compound	symmetry	case	method	remark	mean outward displacement of first-shell atoms from the defect site [angstrom]	largest atomic shift in the host crystal [angstrom]
CdAs2	I4122	neutral As antisite on the Cd site, 24-atom simulation cell	PBEsol	-	-0.014	0.057
Ge2Si3	Imm2	neutral Ge antisite on the Si site (site 4 of 6), 30-atom simulation cell	PBEsol	-	0.038	0.039
Pt6InSb	P4/mmm	neutral In vacancy, 32-atom cell	PBE	-	-0.080	0.110
W4Se7Te	P3m1	neutral vacant W site (site 2 of 4), 36-atom simulation cell	PBE+D3(BJ)	-	-0.013	0.049
In7GaN8	P3m1	neutral vacant In site (site 1 of 7), 48-atom simulation cell	PBEsol	-	0.181	0.193
TiNbCN	P4/mmm	neutral C vacancy, 32-atom cell	PBE	-	0.080	0.084
half-Heusler LiMgBi	F-43m	neutral Li-on-Mg antisite, 24-atom cell	PBEsol	-	-0.043	0.048
SiSn	F-43m	neutral Si vacancy, 32-atom cell	PBEsol	-	-0.283	0.283
In2GaAlAs4	P-42m	neutral Al antisite on the In site, 32-atom simulation cell	PBE	-	-0.144	0.144
GeSi7	R3	neutral vacant Si site (site 3 of 3), 32-atom simulation cell	PBEsol	-	-0.412	1.047
HfSi3O8	C2	neutral Si vacancy (site 2 of 2), 24-atom cell	PBEsol	-	-0.072	1.355
Ba2FeNbO6	Amm2	neutral vacant O site (next to 1 Nb), 30-atom simulation cell	PBE	not the ground state	0.117	0.205
Ti2MnCo	Fm-3m	neutral vacant Ti site, 32-atom simulation cell	PBEsol	-	0.024	0.089
TaNb3S4Se4	P3m1	neutral vacant Nb site (site 1 of 3), 36-atom simulation cell	r²SCAN+D3(BJ)	-	-0.018	1.137
CdHg5Te6	P31m	neutral vacant Hg site (site 1 of 2), 36-atom simulation cell	PBEsol	-	-0.292	0.318
Hf2Ti4C3N3	Cm	neutral C vacancy (next to 1 Hf and 5 Ti), 36-atom cell	r²SCAN	-	0.114	0.140